Calculated properties

MgScZr2N4 (Imma); DFT-HSE06; calculated band gap Eg: 0.00 eV